Simulation summary

| Formula | Space group | Case | Functional | Remark | Result |
|---|---|---|---|---|---|
| VOBr | - | isolated sheet, strained +0.75% along both in-plane axes | BLYP | - | DOS within ~0.2 eV of E$_F$ 0.831 states/eV per atom; spin polarization near E$_F$ 100 %; highest spin moment of any atom 1.875 μ_B |
| Ti7V | P-6m2 | +2% biaxial strain in the (0001) plane | DFT-LDA | - | DOS within ~0.2 eV of E$_F$ 1.390 states/eV per atom |
| Li2NbBiSe6 | R-3 | at 6 GPa | DFT (PBEsol) | - | DOS within ~0.2 eV of E$_F$ 0.467 states/eV per atom |
| tetragonal CeBC | I4mm | - | DFT (PBEsol) | - | DOS within ~0.2 eV of E$_F$ 1.048 states/eV per atom; Fermi-surface average of v$_F$ 2.120 10⁵ m/s |
| orthorhombic ordered TaAs$_{0.5}$P$_{0.5}$ | Imm2 | -2% biaxial strain parallel to (001) | r2SCAN meta-GGA | - | DOS within ~0.2 eV of E$_F$ 0.118 states/eV per atom; strain energy per atom 16.14 meV per atom; average in-plane normal stress (+ tensile, − compressive) -7.883 GPa |
| rhombohedral Ti$_2$Zr$_2$HfN$_5$ | R3m | -0.75% biaxial strain parallel to (0001) | DFT (PBEsol) | - | DOS within ~0.2 eV of E$_F$ 0.359 states/eV per atom; average in-plane normal stress (+ tensile, − compressive) -3.803 GPa |
| PdAl2Si2 | P-3m1 | on the lattice of PdAl2Ge2 | DFT (PBE) | - | DOS within ~0.2 eV of E$_F$ 0.344 states/eV per atom |
| cubic TiMnLa$_2$S$_6$ | Fm$\bar{3}$m | - | DFT (PBE) | - | DOS within ~0.2 eV of E$_F$ 0.374 states/eV per atom; spin polarization near E$_F$ -6.51 %; highest spin moment of any atom 3.006 μ_B |
| orthorhombic Ni$_2$OSI$_2$ | Pmm2 | +3.6% shear deformation between [010] and [001] | rev-vdW-DF2 | - | DOS within ~0.2 eV of E$_F$ 0.552 states/eV per atom; strain energy per atom 0.308 meV per atom; stress in shear 0.122 GPa |
| VSSe | - | isolated sheet | rSCAN | - | DOS within ~0.2 eV of E$_F$ 0.355 states/eV per atom; spin polarization near E$_F$ 35.14 %; highest spin moment of any atom 1.068 μ_B |
| trigonal ordered Mg$_{0.5}$Cd$_{0.5}$ | P3m1 | +4.5% biaxial strain parallel to (0001) | PBE+D3 | doubtful: the k-mesh, or the interpolation on it, may be too coarse | DOS within ~0.2 eV of E$_F$ 0.410 states/eV per atom |
| tetragonal In$_5$Cu$_2$ | I4/mmm | at 8 GPa | DFT (PBE) | - | DOS within ~0.2 eV of E$_F$ 0.389 states/eV per atom |
| cubic PbCa$_3$ | Pm$\bar{3}$m | +1.6% strain along [001], no Poisson relaxation | DFT (PBEsol) | doubtful | DOS within ~0.2 eV of E$_F$ 0.293 states/eV per atom |
| rhombohedral HgPbTe$_2$ | R$\bar{3}$m | - | DFT-LDA | - | DOS within ~0.2 eV of E$_F$ 0.373 states/eV per atom; Fermi-surface average of v$_F$ 6.559 10⁵ m/s |
| cubic InLi$_3$ | Fm$\bar{3}$m | - | PBE+D3(BJ) | - | DOS within ~0.2 eV of E$_F$ 0.382 states/eV per atom; Fermi-surface average of v$_F$ 8.690 10⁵ m/s |
| cubic Al$_3$Co | Pm$\bar{3}$m | uniaxial [111] strain of -3% | DFT (PBEsol) | - | DOS within ~0.2 eV of E$_F$ 0.368 states/eV per atom; strain energy per atom 7.496 meV per atom |